Calculated properties

| compound | symmetry | system | theory | total magnetic moment per atom [μ_B/atom] |
|---|---|---|---|---|
| SrMnBi₂ | #119 | under uniaxial strain of +2.25% in the [110] direction, other dimensions fixed | GGA-PBEsol | 0.00 |
| TiPS₃ | #148 | - | r2SCAN+rVV10 | 0.20 |